First-principles data

According to HSE, an interstitial Na atom in α-quartz SiO2 (space group #154) (μ_tot(q = +1) = 0 μB, μ_tot(q = 0) = 1 μB) (remark: one charge is never the lowest (negative U); such values missed their lab check) has an E_rel (q = +1, from the q = 0 geometry) of 3.37 eV.
According to HISS, an interstitial F atom adjacent to an interstitial H atom in monoclinic HfO2 (μ_tot(q = 0) = 0 μB, μ_tot(q = -1) = 1 μB) (remark: one charge is never the lowest (negative U); from an extrapolated curve; such values missed their lab check) has an E_rel (q = -1, from the q = 0 geometry) of 1.01 eV and a mean number of phonons emitted (Huang–Rhys factor) on relaxing in charge state -1 from the charge 0 geometry of 28.
At the r²SCAN level, Si-site P in beta-Si3N4 (μ_tot(q = -1) = 0 μB, μ_tot(q = -2) = 1 μB) (remark: it has rearranged away from the named sites; one charge is never the lowest (negative U); from an extrapolated curve; such values missed their lab check) shows an E_rel (q = -2, from the q = -1 geometry) of 1.52 eV and a mean number of phonons emitted (Huang–Rhys factor) on relaxing in charge state -2 from the charge -1 geometry of 37.
At the DD-r²SCAN level, a substitutional Pt dopant adjacent to a substitutional Sn dopant in Si-I (μ_tot(q = +1) = 1 μB, μ_tot(q = 0) = 0 μB) (remark: the spin is unsure; such values missed their lab check) shows an E_rel (q = +1, from the q = 0 geometry) of 0.14 eV, a mean number of phonons emitted (Huang–Rhys factor) on relaxing in charge state +1 from the charge 0 geometry of 9.4, an accepting-mode phonon energy ħΩ for charge state +1, along the +1/0 configuration coordinate of 15 meV, an E_rel (q = 0, from the q = +1 geometry) of 0.16 eV, a mean number of phonons emitted (Huang–Rhys factor) on relaxing in charge state 0 from the charge +1 geometry of 9.9 and an accepting-mode phonon energy ħΩ for charge state 0, along the +1/0 configuration coordinate of 16 meV.
At the HISS level, Ga-site B adjacent to a Ga monovacancy in wurtzite GaN (space group #186) (N↑ − N↓ equivalent to 1 μB at q = +2 and 0 μB at q = +1, higher-lying local minimum at q = +1) (remark: the same atoms are lower as another defect; the spin is unsure; may be a broken-symmetry spin state; such values missed their lab check) shows an E_rel (q = +2, from the q = +1 geometry) of 0.75 eV, a mean number of phonons emitted (Huang–Rhys factor) on relaxing in charge state +2 from the charge +1 geometry of 18, an accepting-mode phonon energy ħΩ for charge state +2, along the +2/+1 configuration coordinate of 36 meV, an E_rel (q = +1, from the q = +2 geometry) of 0.75 eV, a mean number of phonons emitted (Huang–Rhys factor) on relaxing in charge state +1 from the charge +2 geometry of 18 and an accepting-mode phonon energy ħΩ for charge state +1, along the +2/+1 configuration coordinate of 37 meV.
At the HISS level, As on Si's site next to a vacancy of C in 4H-SiC (space group P63mc) (on the hexagonal site of C and the hexagonal site of Si, net spin 1 μB at charge +2 and 0 μB at charge +1) (remark: such values missed their lab check) shows an E_rel (q = +2, from the q = +1 geometry) of 0.50 eV, a mean number of phonons emitted (Huang–Rhys factor) on relaxing in charge state +2 from the charge +1 geometry of 11, an accepting-mode phonon energy ħΩ for charge state +2, along the +2/+1 configuration coordinate of 38 meV, an E_rel (q = +1, from the q = +2 geometry) of 0.49 eV, a mean number of phonons emitted (Huang–Rhys factor) on relaxing in charge state +1 from the charge +2 geometry of 11 and an accepting-mode phonon energy ħΩ for charge state +1, along the +2/+1 configuration coordinate of 40 meV.
According to HISS, O-site Br in alpha-Al2O3 (space group #167) (N↑ − N↓ equivalent to 1 μB at q = +4 and 2 μB at q = +3, higher-lying local minimum at q = +3) (remark: it has rearranged away from the named sites; one charge is never the lowest (negative U); the spin is unsure; an unsure charge correction; such values missed their lab check) has an E_rel (q = +4, from the q = +3 geometry) of 2.48 eV, a mean number of phonons emitted (Huang–Rhys factor) on relaxing in charge state +4 from the charge +3 geometry of 45, an accepting-mode phonon energy ħΩ for charge state +4, along the +4/+3 configuration coordinate of 50 meV, an E_rel (q = +3, from the q = +4 geometry) of 2.47 eV, a mean number of phonons emitted (Huang–Rhys factor) on relaxing in charge state +3 from the charge +4 geometry of 75 and an accepting-mode phonon energy ħΩ for charge state +3, along the +4/+3 configuration coordinate of 29 meV.
According to r²SCAN, N-site Ge in wurtzite AlN (space group #186) (μ_tot(q = +4) = 1 μB, μ_tot(q = +3) = 2 μB) (remark: one charge is never the lowest (negative U); an unsure charge correction; such values missed their lab check) has an E_rel (q = +4, from the q = +3 geometry) of 0.77 eV, a mean number of phonons emitted (Huang–Rhys factor) on relaxing in charge state +4 from the charge +3 geometry of 32, an accepting-mode phonon energy ħΩ for charge state +4, along the +4/+3 configuration coordinate of 19 meV, an E_rel (q = +3, from the q = +4 geometry) of 1.70 eV, a mean number of phonons emitted (Huang–Rhys factor) on relaxing in charge state +3 from the charge +4 geometry of 63 and an accepting-mode phonon energy ħΩ for charge state +3, along the +4/+3 configuration coordinate of 25 meV.